Computed values

1. AlCuTi4 [P4/mmm, no. 123], (110) in-plane biaxial strain of -0.75%: r²SCAN V/N 16 Å³ per atom
2. Ti3ZnLi2O8 [P213, no. 198], (001) in-plane biaxial strain of +0.8%: r²SCAN V/N 10 Å³ per atom
3. BiAu [Pmma, no. 51]: rev-vdW-DF2 V/N 25 Å³ per atom
4. AlRu2Nd2 [Immm, no. 71], pressure: 5 GPa: CHGNet 0.3.0 (machine-learned potential) (remark: doubtful: it relaxed to a cell whose proportions differ from the given one's by over 8%) V/N 20 Å³ per atom